Relaxed structures from a DFT study of Zn on Si's site next to interstitial C in Si (Fd-3m)

They can include metastable forms and reference structures, such as a clean host or a free molecule. Learned potentials proposed many of the starting structures, and made any amorphous part.

A periodic cell (CSi215Zn, charge -2), relaxed in HSE06:
217
Lattice="16.3327 0 0 0 0 16.3327 0 -16.3327 0" pbc="T T T"
Si 13.999 -1.75 0.344
Si 11.59 -15.674 0.437
Si 0.687 -15.674 0.691
Si 6.132 -15.654 0.682
Si 8.89 -12.974 0.675
Si 14.275 -12.962 0.678
Si 3.404 -12.93 0.681
Si 0.675 -10.206 0.685
Si 6.122 -10.205 0.685
Si 11.57 -10.215 0.682
Si 8.846 -7.488 0.681
Si 14.288 -7.46 0.688
Si 3.351 -7.434 0.701
Si 6.123 -4.759 0.685
Si 11.591 -4.77 0.691
Si 0.498 -4.581 0.727
Si 3.376 -2.039 0.688
Si 8.878 -2.026 0.678
C 12.794 -0.548 0.918
Si 10.297 -14.38 1.985
Si 4.779 -14.282 2.043
Si 15.632 -14.34 2.048
Si 2.036 -11.575 2.045
Si 7.507 -11.591 2.023
Si 12.935 -11.583 2.04
Si 10.198 -8.863 2.043
Si 4.742 -8.826 2.033
Si 15.649 -8.834 2.042
Si 7.492 -6.119 2.045
Si 1.938 -6.021 2.002
Si 4.751 -3.4 2.042
Si 10.257 -3.382 2.048
Si 7.499 -0.686 2.04
Si 12.926 -6.128 2.087
Zn 15.351 -3.102 2.088
Si 2.045 -0.677 2.087
Si 13.315 -1.066 2.523
Si 8.898 -15.679 3.386
Si 3.421 -15.639 3.399
Si 0.67 -12.954 3.394
Si 11.595 -12.981 3.386
Si 6.149 -12.934 3.396
Si 3.401 -10.205 3.398
Si 8.85 -10.232 3.396
Si 14.293 -10.211 3.397
Si 0.668 -7.451 3.396
Si 6.122 -7.485 3.398
Si 11.556 -7.504 3.399
Si 3.368 -4.751 3.396
Si 8.871 -4.753 3.394
Si 14.258 -4.743 3.428
Si 0.66 -2.009 3.427
Si 6.127 -2.044 3.397
Si 14.445 -15.679 3.598
Si 11.596 -2.196 3.598
Si 7.519 -14.31 4.744
Si 10.227 -11.602 4.744
Si 2.035 -8.831 4.745
Si 4.747 -6.118 4.745
Si 2.049 -14.294 4.771
Si 12.951 -14.314 4.795
Si 4.776 -11.568 4.752
Si 15.655 -11.576 4.757
Si 7.485 -8.859 4.752
Si 12.93 -8.852 4.762
Si 10.21 -6.133 4.771
Si 15.617 -6.111 4.757
Si 2.028 -3.368 4.757
Si 7.493 -3.406 4.757
Si 4.769 -0.681 4.762
Si 10.23 -0.702 4.795
Si 12.927 -3.549 4.926
Si 15.798 -0.678 4.925
Si 6.142 -15.657 6.111
Si 3.412 -12.924 6.114
Si 8.857 -12.941 6.117
Si 14.302 -12.93 6.137
Si 0.684 -10.204 6.111
Si 6.125 -10.209 6.121
Si 11.573 -10.225 6.112
Si 3.4 -7.483 6.118
Si 8.841 -7.495 6.114
Si 14.296 -7.493 6.127
Si 0.677 -4.76 6.109
Si 6.121 -4.767 6.111
Si 8.847 -2.053 6.137
Si 3.409 -2.047 6.127
Si 11.582 -15.665 6.151
Si 0.751 -15.617 6.234
Si 11.533 -4.834 6.234
Si 14.313 -2.063 6.156
Si 4.776 -14.291 7.47
Si 10.212 -14.295 7.491
Si 15.667 -14.266 7.523
Si 2.049 -11.561 7.475
Si 7.49 -11.574 7.475
Si 12.935 -11.571 7.487
Si 10.208 -8.86 7.47
Si 15.653 -8.853 7.48
Si 4.762 -8.845 7.481
Si 12.933 -6.175 7.532
Si 2.036 -6.119 7.475
Si 7.477 -6.133 7.475
Si 4.77 -3.404 7.48
Si 10.183 -3.418 7.523
Si 15.668 -3.419 7.51
Si 2.091 -0.684 7.532
Si 7.488 -0.686 7.487
Si 12.947 -0.697 7.502
Si 8.846 -15.655 8.847
Si 6.125 -12.928 8.837
Si 11.572 -12.93 8.847
Si 3.403 -10.204 8.846
Si 8.845 -10.209 8.837
Si 14.295 -10.208 8.841
Si 0.682 -7.488 8.84
Si 6.12 -7.486 8.846
Si 3.405 -4.765 8.84
Si 6.124 -2.046 8.841
Si 14.299 -15.651 8.857
Si 3.435 -15.645 8.86
Si 0.693 -12.902 8.862
Si 11.561 -7.519 8.86
Si 8.819 -4.777 8.862
Si 14.296 -4.781 8.861
Si 0.697 -2.047 8.861
Si 11.567 -2.05 8.857
Si 2.058 -14.28 10.203
Si 7.48 -14.29 10.201
Si 12.932 -14.289 10.21
Si 4.765 -11.568 10.205
Si 10.207 -11.563 10.201
Si 15.661 -11.546 10.209
Si 12.931 -8.858 10.203
Si 2.041 -8.843 10.21
Si 7.485 -8.848 10.205
Si 4.76 -6.124 10.21
Si 10.197 -6.142 10.203
Si 15.658 -6.138 10.217
Si 2.054 -3.409 10.217
Si 7.462 -3.412 10.209
Si 12.931 -3.413 10.211
Si 4.775 -0.682 10.203
Si 10.206 -0.683 10.21
Si 15.662 -0.682 10.211
Si 14.295 -12.907 11.548
Si 8.824 -2.046 11.549
Si 11.568 -15.652 11.569
Si 0.696 -15.642 11.555
Si 6.108 -15.647 11.556
Si 3.405 -12.921 11.577
Si 8.84 -12.924 11.554
Si 0.68 -10.195 11.582
Si 6.122 -10.205 11.569
Si 11.564 -10.191 11.556
Si 3.397 -7.48 11.574
Si 8.838 -7.488 11.577
Si 14.29 -7.505 11.565
Si 0.687 -4.77 11.572
Si 6.112 -4.763 11.582
Si 11.559 -4.779 11.555
Si 3.421 -2.041 11.565
Si 14.292 -2.043 11.566
Si 4.761 -14.288 12.937
Si 10.197 -14.281 12.909
Si 15.662 -14.266 12.891
Si 2.041 -11.56 12.94
Si 7.484 -11.567 12.928
Si 12.934 -11.531 12.895
Si 4.76 -8.843 12.931
Si 10.205 -8.845 12.937
Si 15.653 -8.843 12.948
Si 2.04 -6.124 12.946
Si 7.477 -6.125 12.94
Si 12.925 -6.144 12.909
Si 4.759 -3.403 12.948
Si 10.183 -3.413 12.891
Si 15.655 -3.405 12.92
Si 2.06 -0.676 12.909
Si 7.448 -0.685 12.895
Si 12.931 -0.682 12.926
Si 8.788 -15.644 14.221
Si 14.309 -15.611 14.242
Si 11.56 -12.871 14.221
Si 11.528 -2.06 14.243
Si 3.403 -15.653 14.298
Si 0.68 -12.931 14.293
Si 6.122 -12.923 14.296
Si 3.398 -10.194 14.301
Si 8.84 -10.206 14.296
Si 14.29 -10.21 14.303
Si 0.666 -7.471 14.309
Si 6.111 -7.481 14.301
Si 11.57 -7.486 14.297
Si 8.847 -4.763 14.293
Si 14.295 -4.797 14.254
Si 3.388 -4.749 14.309
Si 0.713 -2.045 14.254
Si 6.126 -2.04 14.303
Si 12.917 -14.217 15.548
Si 10.133 -0.668 15.547
Si 7.485 -14.294 15.643
Si 10.21 -11.569 15.643
Si 12.891 -3.457 15.564
Si 15.706 -0.642 15.565
Si 2.035 -14.296 15.662
Si 4.759 -11.561 15.654
Si 15.648 -11.584 15.667
Si 2.034 -8.832 15.662
Si 7.478 -8.843 15.654
Si 12.935 -8.84 15.666
Si 4.749 -6.117 15.662
Si 10.213 -6.118 15.662
Si 15.665 -6.088 15.672
Si 2.005 -3.416 15.672
Si 7.5 -3.398 15.667
Si 4.757 -0.686 15.666

A periodic cell (CSi215Zn), relaxed in HSE06:
217
Lattice="16.3327 0 0 0 0 16.3327 0 -16.3327 0" pbc="T T T"
Si 0.677 -15.655 0.678
Si 11.557 -15.659 0.689
Si 6.12 -15.647 0.678
Si 3.402 -12.929 0.678
Si 8.84 -12.916 0.661
Si 14.287 -12.939 0.676
Si 0.682 -10.21 0.679
Si 6.127 -10.204 0.678
Si 11.569 -10.216 0.674
Si 3.411 -7.482 0.676
Si 8.851 -7.478 0.686
Si 14.296 -7.491 0.68
Si 0.689 -4.764 0.674
Si 6.131 -4.752 0.689
Si 11.569 -4.763 0.686
Si 3.389 -2.034 0.661
Si 8.839 -2.034 0.69
Si 14.283 -2.046 0.686
Si 4.76 -14.287 2.047
Si 10.197 -14.265 2.016
Si 15.647 -14.297 2.04
Si 2.042 -11.569 2.042
Si 7.482 -11.577 2.045
Si 12.931 -11.576 2.038
Si 10.211 -8.852 2.038
Si 15.656 -8.85 2.043
Si 4.769 -8.842 2.04
Si 2.049 -6.125 2.038
Si 12.935 -6.129 2.042
Si 4.738 -3.391 2.016
Si 15.657 -3.406 2.038
Si 2.049 -0.676 2.045
Si 7.491 -6.11 2.063
Si 10.204 -3.399 2.051
Si 7.475 -0.67 2.05
Si 12.915 -0.686 2.063
Si 14.287 -15.656 3.41
Si 3.408 -15.643 3.424
Si 8.811 -15.59 3.384
Si 0.677 -12.933 3.401
Si 6.116 -12.935 3.424
Si 11.563 -12.931 3.397
Si 3.405 -10.205 3.401
Si 8.846 -10.21 3.397
Si 14.295 -10.218 3.398
Si 0.69 -7.49 3.398
Si 6.128 -7.481 3.41
Si 11.579 -7.497 3.402
Si 3.403 -4.758 3.397
Si 14.303 -4.773 3.402
Si 0.682 -2.04 3.397
Si 6.063 -2.005 3.384
Si 8.865 -4.744 3.45
Si 11.549 -2.06 3.45
Si 2.037 -14.288 4.767
Si 7.446 -14.31 4.822
Si 12.923 -14.292 4.764
Si 4.76 -11.564 4.767
Si 10.205 -11.57 4.758
Si 15.653 -11.575 4.766
Si 12.942 -8.863 4.766
Si 2.048 -8.848 4.766
Si 7.49 -8.849 4.764
Si 4.764 -6.117 4.764
Si 10.242 -6.139 4.79
Si 15.669 -6.136 4.766
Si 2.042 -3.399 4.758
Si 7.382 -3.361 4.755
Si 12.944 -3.437 4.79
Si 15.654 -0.685 4.764
Si 4.783 -0.64 4.822
Si 10.166 -0.577 4.755
Si 7.884 -1.079 5.717
Zn 9.577 -2.772 5.793
Si 0.679 -15.654 6.127
Si 11.566 -15.644 6.14
Si 3.421 -12.948 6.124
Si 8.833 -12.922 6.113
Si 14.287 -12.936 6.125
Si 0.715 -10.242 6.124
Si 6.127 -10.207 6.127
Si 11.569 -10.219 6.124
Si 14.368 -7.562 6.121
Si 3.409 -7.481 6.125
Si 8.856 -7.495 6.128
Si 0.692 -4.764 6.124
Si 6.117 -4.76 6.14
Si 14.3 -2.051 6.128
Si 3.395 -2.028 6.113
Si 11.719 -4.914 6.169
Si 6.178 -15.705 6.309
Si 10.107 -14.362 7.474
Si 4.751 -14.279 7.541
Si 15.648 -14.297 7.486
Si 2.066 -11.594 7.489
Si 7.48 -11.571 7.491
Si 12.899 -11.606 7.488
Si 10.215 -8.858 7.491
Si 15.704 -8.898 7.496
Si 4.77 -8.843 7.486
Si 13.049 -6.243 7.514
Si 2.078 -6.094 7.488
Si 7.502 -6.124 7.482
Si 15.663 -3.41 7.491
Si 4.835 -3.301 7.474
Si 2.043 -0.675 7.491
Si 12.929 -0.697 7.482
C 7.339 -0.534 7.524
Si 10.471 -3.666 7.676
Si 8.599 -15.832 8.641
Si 6.305 -1.794 8.641
Si 14.285 -15.661 8.843
Si 11.509 -12.987 8.835
Si 0.68 -12.936 8.846
Si 3.409 -10.208 8.846
Si 8.845 -10.213 8.849
Si 14.284 -10.236 8.845
Si 0.708 -7.478 8.845
Si 6.133 -7.48 8.843
Si 3.459 -4.704 8.836
Si 0.686 -2.04 8.849
Si 3.385 -15.643 8.87
Si 6.115 -12.912 8.87
Si 11.583 -7.51 8.859
Si 8.864 -4.816 8.886
Si 14.315 -4.777 8.859
Si 11.621 -2.058 8.886
Si 7.474 -14.348 10.145
Si 7.506 -3.31 10.096
Si 4.821 -0.669 10.145
Si 10.116 -0.701 10.096
Si 2.027 -14.289 10.224
Si 12.909 -14.306 10.195
Si 4.762 -11.554 10.224
Si 10.201 -11.586 10.204
Si 15.65 -11.581 10.209
Si 12.936 -8.871 10.218
Si 2.054 -8.844 10.209
Si 7.49 -8.845 10.21
Si 10.217 -6.162 10.242
Si 4.778 -6.104 10.195
Si 15.676 -6.131 10.218
Si 2.058 -3.396 10.204
Si 12.967 -3.412 10.242
Si 15.651 -0.685 10.21
Si 11.508 -15.677 11.497
Si 8.837 -12.974 11.527
Si 6.15 -4.702 11.497
Si 3.447 -2.032 11.527
Si 8.851 -2.046 11.549
Si 0.673 -15.655 11.575
Si 6.117 -15.645 11.562
Si 3.398 -12.925 11.572
Si 14.28 -12.946 11.562
Si 0.681 -10.209 11.564
Si 6.128 -10.201 11.575
Si 11.568 -10.23 11.573
Si 3.419 -7.475 11.562
Si 8.854 -7.508 11.59
Si 14.298 -7.493 11.569
Si 0.703 -4.763 11.573
Si 11.577 -4.772 11.576
Si 14.313 -2.049 11.59
Si 4.76 -14.287 12.927
Si 10.201 -14.309 12.908
Si 15.64 -14.3 12.932
Si 2.039 -11.566 12.932
Si 7.487 -11.592 12.906
Si 12.931 -11.586 12.933
Si 10.213 -8.866 12.94
Si 15.657 -8.852 12.931
Si 4.772 -8.835 12.932
Si 2.058 -6.125 12.933
Si 7.492 -6.089 12.893
Si 12.938 -6.132 12.934
Si 4.782 -3.396 12.908
Si 10.209 -3.403 12.921
Si 15.671 -3.407 12.94
Si 2.065 -0.682 12.906
Si 7.486 -0.681 12.911
Si 12.895 -0.687 12.893
Si 8.842 -15.658 14.283
Si 14.265 -15.663 14.273
Si 3.402 -15.649 14.285
Si 11.562 -12.95 14.282
Si 0.674 -12.933 14.288
Si 6.122 -12.929 14.285
Si 3.405 -10.202 14.288
Si 8.844 -10.223 14.281
Si 14.292 -10.215 14.289
Si 0.688 -7.487 14.289
Si 6.136 -7.46 14.273
Si 11.572 -7.492 14.295
Si 3.423 -4.757 14.282
Si 8.848 -4.757 14.286
Si 14.297 -4.767 14.295
Si 0.696 -2.039 14.281
Si 6.13 -2.037 14.283
Si 11.562 -2.043 14.286
Si 2.038 -14.292 15.649
Si 7.482 -14.292 15.644
Si 4.764 -11.566 15.649
Si 10.207 -11.572 15.638
Si 7.489 -8.838 15.641
Si 10.208 -6.122 15.65
Si 2.045 -3.402 15.638
Si 12.927 -3.403 15.65
Si 4.764 -0.677 15.644
Si 15.644 -0.684 15.641
Si 12.922 -14.306 15.653
Si 15.651 -11.573 15.653
Si 12.934 -8.853 15.653
Si 2.046 -8.846 15.653
Si 4.778 -6.117 15.653
Si 15.658 -6.129 15.653
Si 7.488 -3.396 15.652
Si 10.202 -0.683 15.652

A periodic cell (CSi215Zn, charge +1, net moment 1 μB), relaxed in HSE06:
217
Lattice="16.3327 0 0 0 0 16.3327 0 -16.3327 0" pbc="T T T"
Si 0.679 -15.651 0.687
Si 11.553 -15.652 0.684
Si 6.111 -15.638 0.665
Si 3.399 -12.927 0.682
Si 8.833 -12.906 0.656
Si 14.286 -12.933 0.677
Si 0.68 -10.208 0.68
Si 6.124 -10.206 0.687
Si 11.566 -10.208 0.674
Si 3.406 -7.481 0.677
Si 8.85 -7.465 0.7
Si 14.295 -7.489 0.677
Si 0.681 -4.761 0.674
Si 11.571 -4.766 0.681
Si 6.125 -4.747 0.684
Si 3.378 -2.028 0.656
Si 8.835 -2.03 0.676
Si 14.271 -2.044 0.7
Si 4.76 -14.287 2.047
Si 15.646 -14.291 2.042
Si 10.203 -14.248 2.004
Si 2.039 -11.566 2.044
Si 12.93 -11.569 2.037
Si 4.764 -8.84 2.042
Si 10.207 -8.849 2.042
Si 15.653 -8.848 2.042
Si 2.041 -6.124 2.037
Si 12.934 -6.129 2.039
Si 4.721 -3.397 2.004
Si 10.201 -3.395 2.035
Si 15.654 -3.402 2.042
Si 7.469 -0.664 2.025
Si 7.479 -11.581 2.057
Si 7.469 -6.103 2.075
Si 2.054 -0.674 2.057
Si 12.908 -0.664 2.075
Si 8.806 -15.573 3.342
Si 6.046 -2 3.342
Si 3.423 -15.643 3.435
Si 14.288 -15.646 3.42
Si 6.115 -12.951 3.434
Si 0.678 -12.931 3.404
Si 11.562 -12.921 3.397
Si 3.404 -10.205 3.404
Si 8.843 -10.208 3.401
Si 14.294 -10.213 3.399
Si 0.686 -7.489 3.399
Si 6.119 -7.483 3.42
Si 11.58 -7.495 3.4
Si 3.394 -4.757 3.397
Si 14.3 -4.775 3.4
Si 0.681 -2.038 3.401
Si 8.866 -4.724 3.457
Si 11.53 -2.06 3.457
Si 2.039 -14.289 4.768
Si 7.468 -14.326 4.826
Si 12.918 -14.283 4.764
Si 4.762 -11.566 4.768
Si 10.204 -11.565 4.761
Si 15.652 -11.573 4.767
Si 12.939 -8.86 4.769
Si 2.046 -8.846 4.767
Si 7.487 -8.848 4.767
Si 4.756 -6.113 4.764
Si 10.246 -6.139 4.798
Si 15.666 -6.134 4.769
Si 2.038 -3.399 4.761
Si 12.945 -3.44 4.798
Si 7.338 -3.306 4.776
Si 4.798 -0.662 4.826
Si 15.654 -0.682 4.767
Si 10.112 -0.533 4.776
Zn 9.8 -2.996 5.429
Si 8.091 -1.286 5.93
Si 0.68 -15.651 6.129
Si 11.564 -15.633 6.149
Si 3.432 -12.959 6.123
Si 8.84 -12.923 6.118
Si 14.284 -12.931 6.129
Si 0.715 -10.242 6.126
Si 6.124 -10.207 6.129
Si 11.568 -10.216 6.126
Si 14.361 -7.556 6.122
Si 3.404 -7.479 6.129
Si 8.85 -7.493 6.131
Si 0.688 -4.763 6.126
Si 6.105 -4.758 6.149
Si 3.396 -2.034 6.118
Si 14.298 -2.045 6.131
Si 11.713 -4.908 6.196
Si 6.237 -15.764 6.31
Si 10.112 -14.351 7.486
Si 4.782 -14.31 7.516
Si 15.648 -14.292 7.486
Si 2.072 -11.599 7.49
Si 7.48 -11.571 7.49
Si 12.9 -11.599 7.492
Si 10.213 -8.855 7.491
Si 15.7 -8.895 7.499
Si 4.765 -8.842 7.486
Si 13.049 -6.244 7.537
Si 2.072 -6.094 7.492
Si 7.494 -6.123 7.48
Si 15.661 -3.408 7.491
Si 4.824 -3.306 7.486
Si 2.043 -0.674 7.49
Si 12.928 -0.689 7.48
Si 10.393 -3.587 7.61
C 7.376 -0.571 7.557
Si 8.621 -15.82 8.672
Si 6.293 -1.815 8.672
Si 14.284 -15.653 8.843
Si 11.514 -12.977 8.845
Si 0.679 -12.933 8.847
Si 3.406 -10.207 8.847
Si 8.843 -10.211 8.848
Si 14.283 -10.231 8.849
Si 0.704 -7.477 8.849
Si 6.125 -7.479 8.843
Si 3.45 -4.708 8.845
Si 0.683 -2.038 8.848
Si 3.393 -15.643 8.86
Si 6.116 -12.92 8.86
Si 11.578 -7.512 8.865
Si 8.85 -4.794 8.864
Si 14.317 -4.772 8.865
Si 11.599 -2.044 8.864
Si 7.501 -3.317 10.115
Si 10.122 -0.696 10.115
Si 2.031 -14.287 10.216
Si 7.467 -14.342 10.155
Si 12.911 -14.3 10.2
Si 4.76 -11.559 10.216
Si 10.198 -11.579 10.207
Si 15.65 -11.578 10.211
Si 12.934 -8.869 10.224
Si 2.051 -8.844 10.211
Si 7.487 -8.842 10.206
Si 4.773 -6.106 10.2
Si 10.215 -6.141 10.225
Si 15.674 -6.129 10.224
Si 2.052 -3.393 10.208
Si 12.947 -3.409 10.224
Si 4.814 -0.662 10.155
Si 15.647 -0.681 10.206
Si 11.513 -15.668 11.507
Si 8.836 -12.966 11.532
Si 6.141 -4.707 11.507
Si 3.439 -2.031 11.532
Si 0.674 -15.652 11.568
Si 6.113 -15.641 11.569
Si 3.395 -12.923 11.57
Si 14.281 -12.942 11.565
Si 0.679 -10.206 11.567
Si 6.125 -10.201 11.568
Si 11.565 -10.226 11.577
Si 3.414 -7.476 11.565
Si 8.85 -7.493 11.576
Si 14.295 -7.489 11.573
Si 0.699 -4.76 11.577
Si 11.572 -4.767 11.573
Si 8.849 -2.043 11.557
Si 14.298 -2.044 11.576
Si 4.754 -14.281 12.93
Si 10.199 -14.302 12.911
Si 15.644 -14.297 12.931
Si 2.037 -11.565 12.933
Si 7.484 -11.583 12.908
Si 12.929 -11.582 12.936
Si 10.208 -8.852 12.933
Si 4.769 -8.838 12.931
Si 15.654 -8.849 12.933
Si 2.055 -6.124 12.936
Si 7.488 -6.092 12.896
Si 12.932 -6.126 12.934
Si 4.775 -3.394 12.911
Si 10.207 -3.401 12.924
Si 15.657 -3.402 12.933
Si 2.056 -0.678 12.908
Si 7.483 -0.678 12.915
Si 12.897 -0.682 12.896
Si 8.839 -15.652 14.282
Si 14.269 -15.659 14.275
Si 3.394 -15.645 14.284
Si 0.674 -12.93 14.29
Si 6.117 -12.922 14.284
Si 11.56 -12.944 14.285
Si 3.403 -10.201 14.29
Si 8.841 -10.208 14.281
Si 14.29 -10.211 14.291
Si 0.684 -7.484 14.291
Si 6.132 -7.463 14.275
Si 11.567 -7.487 14.294
Si 3.417 -4.754 14.285
Si 8.845 -4.757 14.285
Si 14.292 -4.762 14.294
Si 0.68 -2.035 14.281
Si 6.124 -2.034 14.282
Si 11.562 -2.04 14.285
Si 7.479 -14.284 15.639
Si 10.204 -11.561 15.636
Si 2.034 -3.399 15.635
Si 7.484 -3.396 15.646
Si 4.756 -0.674 15.639
Si 10.202 -0.678 15.646
Si 2.036 -14.289 15.653
Si 12.925 -14.3 15.652
Si 4.762 -11.563 15.653
Si 15.65 -11.57 15.653
Si 2.042 -8.844 15.653
Si 7.484 -8.832 15.654
Si 12.93 -8.848 15.651
Si 4.773 -6.12 15.652
Si 10.203 -6.118 15.651
Si 15.653 -6.125 15.651
Si 12.924 -3.397 15.651
Si 15.638 -0.678 15.654

A periodic cell (CSi215Zn, charge -1, net moment 1 μB), relaxed in HSE06:
217
Lattice="16.3327 0 0 0 0 16.3327 0 -16.3327 0" pbc="T T T"
Si 0.676 -15.655 0.681
Si 11.563 -15.659 0.69
Si 6.119 -15.646 0.681
Si 3.402 -12.929 0.683
Si 8.84 -12.915 0.663
Si 14.286 -12.938 0.677
Si 0.68 -10.207 0.68
Si 6.127 -10.203 0.681
Si 11.567 -10.212 0.677
Si 3.411 -7.481 0.677
Si 8.847 -7.483 0.681
Si 14.291 -7.485 0.683
Si 0.685 -4.761 0.677
Si 6.131 -4.757 0.69
Si 11.561 -4.755 0.69
Si 3.388 -2.035 0.663
Si 8.842 -2.036 0.69
Si 14.289 -2.042 0.681
Si 10.198 -14.267 2.016
Si 15.646 -14.296 2.045
Si 2.04 -11.567 2.044
Si 7.48 -11.577 2.049
Si 12.929 -11.574 2.039
Si 4.769 -8.84 2.045
Si 10.209 -8.848 2.04
Si 15.652 -8.847 2.044
Si 2.047 -6.124 2.039
Si 12.929 -6.123 2.046
Si 4.74 -3.392 2.016
Si 15.653 -3.404 2.04
Si 2.05 -0.675 2.049
Si 7.476 -0.67 2.048
Si 4.759 -14.287 2.053
Si 7.497 -6.115 2.059
Si 10.2 -3.394 2.063
Si 12.92 -0.692 2.059
Si 14.282 -15.656 3.407
Si 3.41 -15.645 3.431
Si 8.811 -15.591 3.378
Si 0.677 -12.931 3.403
Si 6.118 -12.937 3.431
Si 11.561 -12.931 3.398
Si 3.404 -10.204 3.403
Si 8.844 -10.208 3.4
Si 14.292 -10.214 3.4
Si 0.687 -7.487 3.4
Si 6.129 -7.477 3.407
Si 11.57 -7.49 3.409
Si 3.404 -4.756 3.398
Si 14.296 -4.765 3.409
Si 0.68 -2.039 3.4
Si 6.063 -2.005 3.378
Si 8.852 -4.727 3.464
Si 11.533 -2.047 3.464
Si 2.037 -14.285 4.768
Si 7.45 -14.321 4.819
Si 12.916 -14.296 4.765
Si 4.758 -11.565 4.768
Si 10.202 -11.571 4.761
Si 15.651 -11.573 4.767
Si 12.938 -8.858 4.766
Si 2.046 -8.845 4.767
Si 7.489 -8.844 4.765
Si 4.769 -6.11 4.765
Si 10.237 -6.121 4.793
Si 15.664 -6.132 4.766
Si 2.044 -3.397 4.761
Si 12.927 -3.432 4.793
Si 7.38 -3.343 4.756
Si 15.649 -0.683 4.765
Si 4.794 -0.644 4.819
Si 10.149 -0.574 4.756
Zn 9.691 -2.886 5.549
Si 7.976 -1.171 5.846
Si 0.678 -15.653 6.126
Si 11.55 -15.642 6.14
Si 3.431 -12.959 6.128
Si 8.831 -12.929 6.113
Si 14.282 -12.937 6.123
Si 0.714 -10.241 6.125
Si 6.126 -10.206 6.126
Si 11.566 -10.216 6.124
Si 14.359 -7.554 6.122
Si 3.41 -7.476 6.123
Si 8.856 -7.487 6.125
Si 0.688 -4.76 6.124
Si 6.115 -4.745 6.14
Si 14.293 -2.051 6.125
Si 3.401 -2.025 6.113
Si 11.686 -4.88 6.191
Si 6.238 -15.765 6.293
Si 10.1 -14.366 7.485
Si 4.785 -14.312 7.511
Si 15.645 -14.296 7.485
Si 2.07 -11.597 7.485
Si 7.478 -11.573 7.489
Si 12.896 -11.605 7.488
Si 10.211 -8.852 7.489
Si 15.698 -8.893 7.493
Si 4.769 -8.84 7.485
Si 13.035 -6.23 7.51
Si 2.078 -6.09 7.488
Si 7.5 -6.113 7.479
Si 15.658 -3.406 7.489
Si 4.838 -3.294 7.484
Si 2.046 -0.673 7.489
Si 12.918 -0.695 7.479
Si 10.391 -3.585 7.629
C 7.348 -0.542 7.589
Si 8.6 -15.829 8.677
Si 6.302 -1.794 8.677
Si 14.278 -15.661 8.84
Si 11.504 -12.986 8.837
Si 0.68 -12.935 8.844
Si 3.408 -10.207 8.844
Si 8.843 -10.212 8.846
Si 14.281 -10.233 8.843
Si 0.706 -7.476 8.843
Si 6.133 -7.473 8.839
Si 3.459 -4.699 8.837
Si 0.684 -2.038 8.846
Si 3.394 -15.639 8.86
Si 6.112 -12.922 8.86
Si 11.581 -7.505 8.857
Si 8.862 -4.795 8.877
Si 14.311 -4.776 8.857
Si 11.601 -2.056 8.877
Si 7.501 -3.316 10.111
Si 10.122 -0.696 10.111
Si 2.031 -14.29 10.216
Si 7.471 -14.34 10.156
Si 12.907 -14.304 10.196
Si 4.762 -11.559 10.216
Si 10.198 -11.582 10.205
Si 15.648 -11.579 10.207
Si 12.933 -8.867 10.215
Si 2.052 -8.843 10.207
Si 7.488 -8.842 10.206
Si 10.213 -6.15 10.229
Si 4.777 -6.102 10.196
Si 15.672 -6.128 10.215
Si 2.055 -3.393 10.205
Si 12.956 -3.407 10.229
Si 4.812 -0.665 10.156
Si 15.647 -0.683 10.206
Si 11.511 -15.673 11.508
Si 8.835 -12.969 11.532
Si 6.146 -4.705 11.507
Si 3.442 -2.03 11.532
Si 0.674 -15.653 11.57
Si 6.114 -15.641 11.568
Si 3.397 -12.924 11.569
Si 14.279 -12.944 11.561
Si 0.679 -10.207 11.563
Si 6.126 -10.201 11.57
Si 11.566 -10.226 11.572
Si 3.417 -7.474 11.561
Si 8.854 -7.5 11.582
Si 14.296 -7.491 11.567
Si 0.698 -4.761 11.572
Si 11.574 -4.768 11.571
Si 8.85 -2.045 11.555
Si 14.306 -2.049 11.583
Si 4.756 -14.284 12.932
Si 10.2 -14.305 12.912
Si 15.641 -14.298 12.93
Si 2.038 -11.565 12.931
Si 7.485 -11.589 12.906
Si 12.929 -11.582 12.932
Si 10.21 -8.86 12.937
Si 4.771 -8.836 12.93
Si 15.654 -8.849 12.931
Si 2.055 -6.123 12.932
Si 7.491 -6.092 12.897
Si 12.934 -6.129 12.932
Si 4.777 -3.395 12.912
Si 10.208 -3.403 12.925
Si 15.665 -3.404 12.937
Si 2.062 -0.68 12.906
Si 7.485 -0.679 12.916
Si 12.897 -0.686 12.897
Si 8.841 -15.655 14.287
Si 14.268 -15.662 14.275
Si 3.398 -15.648 14.288
Si 0.674 -12.931 14.289
Si 6.12 -12.926 14.288
Si 11.562 -12.946 14.284
Si 3.404 -10.201 14.289
Si 8.843 -10.221 14.278
Si 14.289 -10.212 14.29
Si 0.685 -7.484 14.29
Si 6.135 -7.463 14.275
Si 11.569 -7.488 14.295
Si 3.419 -4.757 14.284
Si 8.847 -4.757 14.29
Si 14.293 -4.763 14.295
Si 0.694 -2.037 14.278
Si 6.128 -2.036 14.287
Si 11.562 -2.042 14.29
Si 7.481 -14.289 15.646
Si 10.206 -11.569 15.639
Si 7.49 -8.842 15.64
Si 2.042 -3.4 15.639
Si 4.762 -0.675 15.646
Si 15.648 -0.684 15.64
Si 2.036 -14.29 15.653
Si 12.922 -14.305 15.653
Si 4.763 -11.563 15.653
Si 15.649 -11.571 15.654
Si 2.044 -8.844 15.654
Si 12.931 -8.849 15.654
Si 4.778 -6.116 15.653
Si 10.207 -6.121 15.654
Si 15.654 -6.126 15.654
Si 7.486 -3.397 15.655
Si 12.926 -3.402 15.654
Si 10.202 -0.681 15.655
